Calculations on MoO2Cl2 adsorbed on a full inhibitor layer of pinacolborane (bound by HBpin + H* → BC6H12O2* + H2; 1.7 per nm²) on amorphous Si3N4 film surface with NH2 and NH site densities of 4.3 and 4.3 nm⁻², respectively (1.16 nm² cell) with r2SCAN+rVV10 (remark: one patch of a glass that a learned potential made; the slab has a lower form) yield a closest approach of the molecule's Cl to any surface H atom of 2.17 Å, a closest approach of the molecule's Mo to any surface N atom of 2.41 Å, a vertical distance of the precursor's Mo above the undisturbed layer's highest heavy atom of -3.3 Å and an adsorbate net charge from Bader analysis of -0.17 e. With r2SCAN+rVV10, we obtain for SiHCl3 adsorbed on amorphous SiO2 dried to 1.4 free OH per nm², with strained Si atoms exposed (1.45 nm² cell) (remark: one patch of a glass that a learned potential made; the slab has a lower form) a closest approach of the molecule's Cl to any surface H atom of 2.76 Å and an adsorbate net charge from Bader analysis of 0.02 e. With r2SCAN+rVV10, we obtain for trichloro(cyclopentadienyl)hafnium adsorbed on TiN(111), with a full layer of O in the places of the next N, and H on one O in three (0.93 nm² cell) a closest approach of the molecule's Cl to any surface H atom of 2.24 Å and an adsorbate net charge from Bader analysis of 0.04 e. With r2SCAN+rVV10, we obtain for dichlorobis(cyclopentadienyl)hafnium adsorbed on a full inhibitor layer of acetylacetone (enol) (bound by Hacac + OH* → C5H7O2* + H2O; 3.3 per nm²) on OH-terminated amorphous HfO2 (6.7 OH nm⁻²) (1.19 nm² cell) (remark: one patch of a glass that a learned potential made) a closest approach of the molecule's Cl to any surface H atom of 2.52 Å, a vertical distance of the precursor's Hf above the undisturbed layer's highest heavy atom of 1.8 Å and an adsorbate net charge from Bader analysis of 0.00 e. Calculations on MoCl5 adsorbed on a full inhibitor layer of butylsilane (bound by SiH3(nBu) + H* → SiC4H11* + H2; 2.7 per nm²) on OH-terminated amorphous Al2O3 (7.2 OH nm⁻²) (1.11 nm² cell) with r2SCAN+rVV10 (remark: one patch of a glass that a learned potential made; the slab has a lower form) yield a closest approach of the molecule's Cl to any surface H atom of 2.37 Å, a closest approach of the molecule's Mo to any surface O atom of 2.25 Å, a vertical distance of the precursor's Mo above the undisturbed layer's highest heavy atom of -3.7 Å and an adsorbate net charge from Bader analysis of -0.15 e.